Calculated properties

diamond cubic Si (Fd-3m, no. 227), substitutional Ti (Ti_Si), total spin moment of 0 μB in the 0 charge state and 1 μB in the -1 charge state by HSE06 hybrid DFT -> offset ΔQ of the potential energy curve minima for charge states 0 and -1 0.61 amu^½ Å, maximum atomic displacement between charge states 0 and -1 0.02 angstrom
reaction RuH2(PF3)4(g) + 4 O3(g) → Ru(s) + 4 POF3(g) + H2(g) + 4 O2(g) by CCSD(T) with measured sublimation enthalpies -> ΔrH(298 K) -16.16 eV
amorphous oxide of In and Zn in the atomic ratio 1:3, Zn atom (neighbours O at 1.90, 2.06, 2.09 and 2.10 Å; H at 1.72 Å; nearest metal Zn at 2.86 Å; 1.72 Å from the defect) at interstitial H (charge 0; as H on metal; nearest metals Zn at 1.7 Å, Zn at 2.0 Å, Zn at 2.0 Å, Zn at 2.7 Å and Zn at 3.1 Å) by r2SCAN meta-GGA (remark: a learned potential made the glass; the structure isn't a minimum in HSE06; this form is never the stable one in HSE06) -> local s spin magnetization inside the PAW sphere 0.008 electrons, p contribution to the atom's net spin in its projector augmented-wave (PAW) sphere 0.006 electrons, d-orbital spin population in the atom's PAW sphere 0.062 electrons
monoclinic HfZrO4 (Pc, no. 7), W atom occupying a Hf lattice site (W_Hf), total spin moment of 1 μB in the +1 charge state and 2 μB in the 0 charge state by HISS (remark: the host also self-traps holes; from an extrapolated curve; such barriers missed their lab check, and real ones can be far lower) -> hole capture barrier Eb (classical, CCD, initial charge state q = 0) 2.13 eV
CH2C(CH)CH2(ads) → CH2C(C)CH2(ads) + H(ads) on Al-terminated θ-phase CuAl2(001) by r²SCAN+rVV10//rev-vdW-DF2 (remark: not checked against measurements; the surface itself rearranges) -> ΔrE for separately adsorbed species 0.60 eV
formation of the ZnCl⁺/F⁻ ion pair in electron collisions with free ZnFCl molecules by B2GP-PLYP-D3(BJ)//ωB97X-D3(BJ) (remark: not checked against measurements) -> thermodynamic threshold (T = 0 K) 10.68 eV
ScF3(100) at its fivefold site, reaction Sc(py)2* + 3 F* → Sc vacancy + ScF3(py)2(g) (py = pyridine) at a top Sc atom (originally bonded to 5 F), 1.62 nm² cell by r²SCAN+rVV10 (remark: not checked against measurements; a state may be metastable; the vacancy's form may be peculiar to r2SCAN+rVV10) -> energy cost of releasing the etch product from the surface into the gas phase 4.99 eV
formation of the GeClBr2⁺/Cl⁻ ion pair in electron collisions with free GeCl2Br2 molecules by ωB97M-V//ωB97X-D3(BJ) (remark: not checked against measurements) -> thermodynamic threshold (T = 0 K) 8.33 eV
tetragonal V2H (I4_1/amd, no. 141), after r2SCAN structural relaxation by LAK + Boltzmann transport with a constant relaxation time (remark: the same calculation in r2SCAN missed its lab check on Hall coefficients for a constant mean free path) -> ordinary Hall coefficient R0 at 295 K in a weak field parallel to a (negative for electron-like carriers) 1.76 ×10⁻¹⁰ m³/C, ordinary part of the weak-field Hall coefficient at 295 K for H//c (RH < 0 if electron-like) 0.934 ×10⁻¹⁰ m³/C, ordinary Hall effect (OHE) coefficient averaged over orientations at 295 K (weak field, negative for electrons) 1.49 ×10⁻¹⁰ m³/C
Si0.5Ge0.5(100)-(2×1), with one H on each dimer atom, gain peak (mostly the Ge-H stretch of GeH bonded to Ge and two Si) in the infrared difference spectrum (after less before, reacting groups only, field normal to the surface, 20 cm-1 line width) of the step Si-H* + MoO2Cl2 → Si-MoO2Cl* + HCl, 1.2 nm² cell by r²SCAN+rVV10 (remark: not checked against measurements; this method's intensities are noisy on Si and Ge, and weak ones by twofold or more; one random arrangement of the alloy; the product may have lower forms) -> integrated absorption intensity A gained per cell, as for one IR line of equal height 19 km/mol
zinc blende InP, Al atom occupying an In lattice site (Al_In), defect conc. 1E20/cm³, charge 0 by PBEsol (partly with r²SCAN force constants) + T-matrix and Boltzmann transport (remark: the same calculation in r2SCAN missed its lab check) -> average phonon-defect scattering rate at 0.5 THz 0.040 ns⁻¹, average phonon-defect scattering rate at 1 THz 0.86 ns⁻¹, average phonon-defect scattering rate at 1.5 THz 7.1 ns⁻¹, average phonon-defect scattering rate at 2 THz 31 ns⁻¹, average phonon-defect scattering rate at 3 THz 210 ns⁻¹
the gas-phase ligand exchange Ga(CH3)3 + SiCl4 → Ga(CH3)2Cl + SiCl3CH3 by ωB97X-D3(BJ) -> ΔS_rxn at 298 K and 1 bar 11.3 J/(mol K), zero-point energy correction to the reaction enthalpy 4.5 kJ/mol
fluorinated wurtzite ZnO(10-10), with 11.9 F per nm², reaction ZnCl* + F* + SiCl4(g) → ZnCl2* + SiFCl3(g) at a top Zn atom (originally bonded to 4 F and 1 O), 1.34 nm² cell by r²SCAN+rVV10 (remark: not checked against measurements; a state may be metastable; the surface is metastable, as it has a lower form) -> ΔE of ligand uptake -0.98 eV
1,3-cyclohexadiene adsorbed on hydroxylated α-Al2O3(0001), with 15.3 bridging OH per nm², adsorbed as the whole molecule, 0.73 per square nanometre by HSE06-D3//r²SCAN+rVV10 (remark: not checked against measurements) -> energy of adsorption, negative when adsorption is favorable -0.69 eV
hexagonal Zr5Pb3Te (P6_3/mcm, no. 193), after r2SCAN structural relaxation by r²SCAN + SOC + Boltzmann transport with a constant mean free path (remark: not checked against measurements) -> three-axis-averaged transverse orbital Δρ/ρ(0) at Bℓ = 100 T nm (ℓ the mean free path) 3.2 %, three-axis-averaged transverse orbital Δρ/ρ(0) at Bℓ = 1000 T nm (ℓ the mean free path) 120 %, ordinary (orbital) longitudinal magnetoresistance averaged over three axes at a field–mean-free-path product of 100 T nm 1.3 %, ordinary (orbital) longitudinal magnetoresistance averaged over three axes at a field–mean-free-path product of 1000 T nm 38 %
adsorbed layer of C6H6 on Si-terminated C54-TiSi2(111), slab area 1.82 × 10⁻¹⁴ cm² per cell by optB88-vdW//rev-vdW-DF2 (remark: not checked against measurements) -> mean adsorption energy per adsorbate at 0.6 per nm² (negative values mean binding) -0.57 eV, mean adsorption energy per adsorbate at 1.1 per nm² (negative values mean binding) -0.58 eV, mean adsorption energy per adsorbate at 1.7 per nm² (negative values mean binding) -0.60 eV, mean adsorption energy per adsorbate at 2.2 per nm² (negative values mean binding) -0.62 eV, mean adsorption energy per adsorbate at 3.3 per nm² (negative values mean binding) -0.41 eV